Computed values

CuVO3 [Im-3]
functional: r2SCAN meta-GGA
bulk modulus: 242 GPa